First-principles data

formula & space group & case & method & r2SCAN E$_{ads}$(H$_2$, molecular) [eV] \\
\hline
LaNiSn2 & Cmcm & (110) surface & r2SCAN & -0.14 \\
rock-salt SrTe & Fm-3m & (100) surface & r2SCAN & -0.08 \\
GaCaN & P4/nmm & (110) face & r2SCAN & -0.07 \\
DyNd$_7$Se$_8$ & Fm-3m & (100) face & r2SCAN & -0.15 \\
Ru$_2$MgO$_6$ & P4$_2$/mnm & (110) face & r2SCAN & -0.22 \\
NaCl-type yttrium monoselenide & - & (100) face & r2SCAN & -0.12 \\
ScNbO2 & P21/m & (100) surface & r2SCAN & -0.10 \\
Al$_3$Mg$_9$Sr & C2/m & (010) face & r2SCAN & -0.08 \\
PdIrO4 & P2/m & (10-1) surface & r2SCAN & -0.09 \\
Dy4Se3 & R-3m & (01-18) surface & r2SCAN & -0.17 \\
GaZr$_4$N$_2$ & Cmcm & (130) face & r2SCAN & -0.39 \\
Tl$_5$LiO$_8$ & F-43m & (110) face & r2SCAN & -0.09 \\
Sc4ZrO & C2/c & (110) surface & r2SCAN & -0.14 \\
HgSnB$_2$O$_6$ & R-3 & (10-14) face & r2SCAN & -0.15 \\
Ti$_2$ScN$_3$ & Immm & (010) face & r2SCAN & -0.10 \\
lanthanum arsenate (LaAsO$_4$) & I4$_1$/a & (001) face & r2SCAN & -0.12 \\
LaZn3As3 & Pnma & (100) surface & r2SCAN & -0.10 \\
CoNb$_4$Ge & P4/mcc & (100) face & r2SCAN & -0.56 \\
Ta$_2$Hf$_2$C$_3$ & C2/m & (31-1) face & r2SCAN & -0.26 \\
La3ZnO & Imma & (101) surface & r2SCAN & -0.20 \\
NiFe$_4$ & R-3m & (01-15) face & r2SCAN & -0.24 \\
Sc$_4$GeTe$_3$ & Cmmm & (201) face & r2SCAN & -0.21 \\
Ti$_2$HfN$_3$ & Immm & (103) face & r2SCAN & -0.13 \\
SnY$_6$S$_4$ & Cmcm & (130) face & r2SCAN & -0.20 \\